LDA on r2SCAN+rVV10 geometries run on a shorted capacitor of wurtzite Al0.67Sc0.33N (0001) between Mo(110) electrodes, 8 cation planes thick, ordered alloy with zigzag chains of the rarer cation, bcc Mo strained to fit the film, single domain, with Ga in place of all the outermost cations at its top interface, polarized away from the top interface (remark: not checked against measurements; an interface reacted) finished: shift of the top interface's electron barrier from the stoichiometric interface's = -0.38 eV